VK₂AsO₅ [Pmc2₁, No. 26] by r2SCAN meta-GGA => calculated E_gap 3.3 eV
MnLiCsP₂ [I-4m2, No. 119] by DFT (PBE) => largest site-resolved magnetic moment 2.91 Bohr magnetons, saturation magnetic polarisation J_s 0.00 T, absolute value of the spin polarization at E_F 0.0 %, energy gain of the FM state over the most stable alternative spin configuration -0.5 meV per magnetic atom
LiTaPd2 [C2/m], no spin by r2SCAN meta-GGA => K_0 117 GPa
LaCsPo₂ [R3m, No. 160] by HSEsol => magnetic moment 0.0 Bohr magnetons per atom
SrB₃PO₈ [P2₁2₁2₁, No. 19] by r2SCAN meta-GGA => average volume per atom 10 Å^3/atom
Zr₃Hf₂Sb₃ [P6₃/mcm, No. 193] by r2SCAN meta-GGA => magnetic moment 0.1 Bohr magnetons per atom
potassium metatitanate (K₂TiO₃) [Cmcm, No. 63] by r2SCAN meta-GGA => ion-clamped dielectric constant (r²SCAN) 3.12
AgPdCa₂ [Fm-3m, No. 225] by DFT (PBE) => formation energy from the elements -0.5 eV per atom
SrNBr [C2/m, No. 12] by r2SCAN meta-GGA => formation energy from the elements -1.4 eV per atom
Cr₅Cs₁₂O₁₆F₇ [R-3m, No. 166] by r²SCAN+U (remark: the magnetic order is undecided) => magnetic moment 0.1 Bohr magnetons per atom
Bi₂Ge₂TeSe₄ [P-3m1, No. 164] by HSE06+D3 => calculated E_gap 0.8 eV
MnCoSe₂ [P-4m2, No. 115] by r²SCAN+rVV10 => average volume per atom 23 Å^3/atom
SnAgLa [P6₃mc, No. 186] by DFT (PBE) => average volume per atom 27 Å^3/atom
ScRbSe₂ [C2/c, No. 15] by r²SCAN+rVV10 => magnetic moment 0.0 Bohr magnetons per atom
ZrIn₂Br₆ [P4/mnc, No. 128] by r2SCAN meta-GGA => magnetic moment 0.0 Bohr magnetons per atom
Li6NI2Cl [I4/m] by r2SCAN meta-GGA => density 3.07 g cm⁻³, formation energy with respect to competing phases 16 meV per atom, cohesive energy (E_coh) 2.96 eV per atom